DFT results

| Crystal | Symmetry | Method | Result |
|---|---|---|---|
| rhombohedral Mg2BiN | R-3m | r²SCAN | N(E_F) 0.097 per eV per atom |
| monoclinic Rb4(O2)2Cl | P2/m | HSE06 | computed direct band gap 1.78 eV |